Simulation summary

formula; symmetry; system; theory; remark; result
CaCdZnTe2Se; C2; -; PBEsol; doubtful; "mean high-frequency relative permittivity 6.892; static refractive index n(0) averaged over directions 2.625"
θ-alumina; C2/m; +1.6% strain applied along the [100] axis; rigid-ion Morse (force field); -; "energy relative to the unstrained structure 1.037 meV/atom; σ_uniaxial (tensile > 0) 2.353 GPa"
GaSb₃N₃As; P3m1; -; BEEF-vdW; without LO-TO splitting; top zone-centre optical mode 524 cm⁻¹
potassium thorium copper sulfide K₂ThCu₂S₄; C2/m; -; PBEsol; without LO-TO splitting; top zone-centre optical mode 309 cm⁻¹
Nb-Ir-Pt compound Nb₃IrPt₂; P4/mmm; -; r2SCAN; -; "unit-cell parameter a 2.821 angstrom; c-axis length 12.10 angstrom; crystal density 14.85 g/cm^3; average nearest-neighbor distance 2.800 angstrom"
ZnHg3S4; I-42m; -; PBEsol; -; ΔEf -0.35 eV atom⁻¹
Cu-Au-Sn compound Cu₃Au₂Sn; C2/m; -; WC; -; density of states N(E) averaged over approximately EF ± 0.2 eV 0.302 states/eV per atom
calcium iron silicide CaFe₂Si₂; I4/mmm; +1% strain applied along the [100] axis; PBEsol; -; cell volume per atom 14.9 A^3/atom
zirconium indium boride Zr₃InB₄; Pmmm; -; vdW-DF-cx; -; density of states N(E) averaged over approximately EF ± 0.2 eV 0.332 states/eV per atom
Nb2S; P4/nmm; +3% uniaxial strain along [110], other dimensions held; rVV10; without LO-TO splitting; top zone-centre optical mode 299 cm⁻¹
Hg-Cu compound HgCu₄; I4/m; -; PBEsol; -; cell volume per atom 13.1 A^3/atom
Cd₃Zn₂STe₄; Cm; -3.6% biaxial (010) strain at constant perpendicular cell length; Stillinger-Weber (force field); -; "energy relative to the unstrained structure 30.83 meV/atom; average in-plane normal stress (+ tensile, − compressive) -5.051 GPa"